First-principles data

Crystal & Space group & Theory & Remark & Cell volume per atom [A^3/atom] \\
\hline
LiAg$_2$H$_6$ & P321 & SevenNet-0 (machine-learned potential) & doubtful: it relaxed to a cell whose proportions differ from the given one's by over 8% & 9.6 \\